Computed values

crystal; space group; method; result
Nb2GaSb3; P-4m2; HSE06; "C33 302.8 GPa; C44 82.62 GPa; isotropic Poisson ratio (VRH) 0.216; longitudinal acoustic velocity (polycrystalline average) 5.417 km/s; transverse elastic wave velocity in the polycrystal 3.261 km/s; θD^el 395.0 K"
Ge6S2Se3Te; P2/m; HSE06; calculated Eg 0.16 eV